We ran PBE on SrCa6Pb (space group P4/mmm) (remark: doubtful: it includes the strain energy of another functional's geometry) and found that its enthalpy of formation is -0.1 eV atom⁻¹.
When Zr3TiO8 (space group Amm2) is calculated with PBEsol (remark: doubtful: it includes the strain energy of another functional's geometry), the enthalpy of formation is -3.4 eV atom⁻¹.
We ran PET-MAD-S 1.6 (machine-learned potential) on ScGa2AlN4 (space group P-42m) and found that its enthalpy of formation is -1.2 eV atom⁻¹.
We ran PBEsol on In₄N₃F₃ (space group C2) and found that its enthalpy of formation is -0.9 eV atom⁻¹.
When WS₃ (space group P4/ncc) is calculated with r2SCAN (remark: doubtful: it includes the strain energy of another functional's geometry), the enthalpy of formation is -0.4 eV atom⁻¹.
We ran PBE+D3(BJ) on GeSb₂Se₂Te₂ (space group R-3m) (remark: doubtful: it includes the strain energy of another functional's geometry) and found that its enthalpy of formation is 0.0 eV atom⁻¹.
When HfAl₂MgO₆ (space group P4/mmm) is calculated with LDA (remark: doubtful: it includes the strain energy of another functional's geometry), the enthalpy of formation is -3.0 eV atom⁻¹.
We ran LDA on orthorhombic PbCsCl₃ (space group Pnma) (remark: doubtful: it includes the strain energy of another functional's geometry) and found that its enthalpy of formation is -1.6 eV atom⁻¹.
We ran PBE+U on Ta₂MnCdO₇ (space group Ima2) and found that its enthalpy of formation is -2.8 eV atom⁻¹.
We ran PBEsol on GaMnSe₂Br (space group P2/m) (remark: not the ground state) and found that its enthalpy of formation is -0.3 eV atom⁻¹.
We ran PET-OMAD-S (machine-learned potential) on Pb₃PSb (space group Pmm2) and found that its enthalpy of formation is 0.2 eV atom⁻¹.
When Ti₂AuYO₆ (space group Pmn2₁) is calculated with PW91, the enthalpy of formation is -2.7 eV atom⁻¹.
We ran optB88-vdW on WAsI (space group P-6m2) (remark: doubtful: it includes the strain energy of another functional's geometry) and found that its enthalpy of formation is 0.2 eV atom⁻¹.
We ran SevenNet-0 (machine-learned potential) on KAsO2 (space group R-3m) and found that its enthalpy of formation is -1.0 eV atom⁻¹.
We ran PBEsol on NbScH₂ (space group Pmmm) and found that its enthalpy of formation is -0.4 eV atom⁻¹.
We ran vdW-DF-cx on Al₂BiLaO₆ (space group P4/nbm) and found that its enthalpy of formation is -3.0 eV atom⁻¹.